| crystal | functional | remark | thermal conductivity at 300 K from Allen-Feldman theory [W/(m·K)] | thermal diffusivity κ/(ρc) at 300 K [mm²/s] |
|---|---|---|---|---|
| Hf0.59Y0.31Ta0.1O1.895 glass | r2SCAN+rVV10 | a learned potential made the glass; this method failed its lab check; its conductivities tend to be low | 0.839 | 0.337 |
| Si–C glass (56 at.% Si and 44 at.% C, 2.342 g/cc) | r2SCAN+rVV10 | a learned potential made the glass; this method failed its lab check; its conductivities tend to be low | 0.922 | 0.512 |
| Zn0.53In0.47O1.23 glass | r2SCAN+rVV10 | a learned potential made the glass; this method failed its lab check; its conductivities tend to be low | 0.783 | 0.299 |
| amorphous C51H49 at 2.213 g/cm³ | r2SCAN+rVV10 | a learned potential made the glass; the glass is under strong stress; this method failed its lab check; its conductivities tend to be low | 1.29 | 0.647 |